First-principles data

Q: What does r²SCAN give for IrRh2Te6 (C2/m)?
A: The average Bader volume of Rh is 18.2 Å^3, the average Bader volume of Ir is 20.6 Å^3 and the average Bader volume of Te is 26.7 Å^3.

Q: What does r²SCAN give for Mg2RuZn6 (C2/m)?
A: The average Bader volume of Mg is 6.5 Å^3, the average Bader volume of Ru is 26.8 Å^3 and the average Bader volume of Zn is 17.6 Å^3.

Task: estimate the r²SCAN result for Sc8C4N (R-3m).
Answer: average Bader volume of Sc 13.1 Å^3, average Bader volume of C 18.2 Å^3 and average Bader volume of N 17.4 Å^3

Task: estimate the r²SCAN+rVV10 result for Bi4CuNi2 (Cmcm).
Answer: average Bader volume of Ni 12.7 Å^3, average Bader volume of Cu 15.7 Å^3 and average Bader volume of Bi 29.5 Å^3

Task: estimate the r²SCAN+rVV10 result for C10H9CuN3O6PV (P-1).
Answer: average Bader volume of H 5.5 Å^3

Q: What does r²SCAN+U give for Ni3Mn3Te2O16 (Cm)?
A: The average Bader volume of Ni is 8.0 Å^3, the average Bader volume of Mn is 6.7 Å^3, the average Bader volume of Te is 8.8 Å^3 and the average Bader volume of O is 12.5 Å^3.

Q: What does r²SCAN give for Ir6Ru3Ni2 (P-1)?
A: The average Bader volume of Ni is 10.2 Å^3, the average Bader volume of Ru is 12.8 Å^3 and the average Bader volume of Ir is 14.8 Å^3.

Q: What does r²SCAN+U give for Cu6Y2Ba4O13 (Fmmm)?
A: The average Bader volume of Ba is 23.0 Å^3, the average Bader volume of Y is 11.9 Å^3, the average Bader volume of Cu is 11.9 Å^3 and the average Bader volume of O is 12.8 Å^3.

Task: estimate the r²SCAN result for NaS3 (P21/c).
Answer: average Bader volume of Na 9.8 Å^3 and average Bader volume of S 29.2 Å^3

Task: estimate the r²SCAN result for TaVSi4 (P2).
Answer: average Bader volume of Ta 13.6 Å^3, average Bader volume of V 10.0 Å^3 and average Bader volume of Si 14.4 Å^3

Q: What does r²SCAN give for KAsH2 (Pmmn)?
A: The average Bader volume of K is 23.4 Å^3, the average Bader volume of As is 42.5 Å^3 and the average Bader volume of H is 10.3 Å^3.

Q: What does r²SCAN+rVV10 give for HfCsS3 (C2/c)?
A: The average Bader volume of Cs is 36.8 Å^3, the average Bader volume of Hf is 12.5 Å^3 and the average Bader volume of S is 31.6 Å^3.